Calculations on NiCu₂P [R3m] with DFT-r2SCAN yield a mean interband ε2 from 800 to 2500 nm of 22.
Calculations on Sn₅Sb₄Te [Immm] with r2SCAN+rVV10 yield an electrons per atom (filled shells, Sn 5s) of 1.6, a band centre from the Fermi level (filled shells, Sn 5s) of -6.84 eV, an electrons per atom (filled shells, Sn 5p) of 2.3, an electrons per atom (filled shells, Sb 5s) of 1.7, a band centre from the Fermi level (filled shells, Sb 5s) of -9.21 eV and an electrons per atom (filled shells, Sb 5p) of 3.3.
With r2SCAN+rVV10, we obtain for LiTlHgTe₂ [C2/m] an electrons per atom (filled shells, Tl 6s) of 1.9, a band centre from the valence band top (filled shells, Tl 6s) of -4.86 eV, an electrons per atom (filled shells, Tl 6p) of 1.1, an electrons per atom (filled shells, Hg 5d) of 9.9, a band centre from the valence band top (filled shells, Hg 5d) of -6.80 eV and an electrons per atom (filled shells, Te 5s) of 1.8.
Calculations on SrMnGa3 [Pm-3m] with DFT-r2SCAN yield a log moment slope with log volume of 1.66 and a hydrostatic bulk modulus of 58.2 GPa.
Calculations on FeCH₃PO₃·H₂O [P2₁] with r2SCAN+rVV10 yield a volume of 9.6 Å³ per atom.
With DFT-r2SCAN, we obtain for YTiF7 [P21/c] a mean Bader charge (Y) of 2.45 e, a mean Bader charge (Ti) of 2.58 e and a mean Bader charge (F) of -0.72 e.
Calculations on Fe₂OBr₃ [C2/m] with r2SCAN+U+rVV10 yield a volume of 21.9 Å³ per atom.
Calculations on Sc₂HfTaN₄ [P2/m] with DFT-r2SCAN (remark: metallic, and in good metals electrons carry most of the heat) yield a bulk over shear modulus of 1.46, a longitudinal sound speed of 7.29 km/s, a transverse sound speed of 4.36 km/s, a mean sound speed of 4.82 km/s, a Debye temperature of 643 K and a minimum lattice thermal conductivity of 1.8 W/(m K).
Calculations on FrCaBiCl₆ [P312] with r2SCAN+rVV10 shifted to the HSE06 gap yield a refractive index at 589 nm (across c) of 1.78 and a refractive index at 589 nm (along c) of 1.77.
Calculations on FrTlTe₂ [I4/mcm] with r2SCAN shifted to the HSE06 gap + SOC yield a refractive index at long wavelengths of 2.78, an electronic permittivity of 7.71, a refractive index at 589 nm of 3.25, a birefringence at long wavelengths of 0.382, a birefringence at 589 nm of 0.885 and an onset of direct absorption at 1 per μm of 1.66 eV.
With DFT-r2SCAN, we obtain for Ca₄MgIn₃ [R3̄m] a permittivity at 633 nm (ε1) of -3.7 and a permittivity at 633 nm (ε2) of 13.
Calculations on LaCuGa6 [P4/mmm] with DFT-r2SCAN yield a shear modulus of 45.9 GPa, a Young's modulus of 116 GPa, a Poisson ratio of 0.27, a density of 6.96 g/cm³, a hydrostatic bulk modulus of 82.9 GPa and a universal anisotropy index of 0.28.
Calculations on ScZrCu₂ [P4/mmm] with DFT-r2SCAN yield a bulk modulus of 108 GPa.
Calculations on BaAg₄Al₉ [I4/mcm] with DFT-r2SCAN yield a mean Bader charge (Ba) of 1.24 e, a mean Bader charge (Ag) of -1.34 e and a mean Bader charge (Al) of 0.46 e.
With DFT-r2SCAN, we obtain for Rb₂Li₂SrF₇ [C2/m] a magnetisation of 0.069 T.
With DFT-r2SCAN, we obtain for La₃Mg₃Co₂ [C2/m] a nearest neighbours (La–Co) of 2.33 Å, a nearest neighbours (Mg–Co) of 2.66 Å and a nearest neighbours (La–Mg) of 3.31 Å.
Calculations on Hf₂FeB₂ [P4/mbm] with DFT-r2SCAN yield a states at Fermi level with spin-orbit coupling of 0.32 per eV per atom and a cohesive energy with spin-orbit coupling of 6.46 eV/atom.
Calculations on Tl₂Pa₂Se₅ [Cmce] with r2SCAN+rVV10 yield a calculated band gap of 0.32 eV.
With DFT-r2SCAN, we obtain for Zr3Co2CuAl3 [P-62m] a magnetic moment of 0.00 μB per atom.
Calculations on Y2Mg3Ru2 [C2/m] with DFT-r2SCAN yield a states at the Fermi level per eV per atom of its element (Y 4d) of 0.69 and a states at the Fermi level per eV per atom of its element (Ru 4d) of 0.78.
Calculations on Cd₂NiTeO₆ [P2₁/c] with r2SCAN+U yield a mean Bader basin volume (Cd) of 13.5 Å³, a mean Bader basin volume (Ni) of 8.8 Å³, a mean Bader basin volume (Te) of 8.4 Å³ and a mean Bader basin volume (O) of 11.7 Å³.
Calculations on RbK₂GdNb₂O₈ [P3̄m1] with DFT-r2SCAN yield an effective density of valence states at 300 K of 1.3e+21 per cm³, a distance to the next valence band of its spin of 0.00 eV and a distance to the valence top of the other spin of 0.00 eV.
With DFT-r2SCAN, we obtain for Gd₅Mg₃ [P4/mmm] a mean Bader basin volume (Gd) of 30.2 Å³ and a mean Bader basin volume (Mg) of 29.2 Å³.
With r2SCAN+U, we obtain for K₂Pu₂Cl₇ [Cmmm] a states at the Fermi level per eV per atom of its element (Pu 6d) of 0.043, a states at the Fermi level per eV per atom of its element (Pu 5f) of 3.87 and a states at the Fermi level per eV per atom of its element (Cl 3p) of 0.026.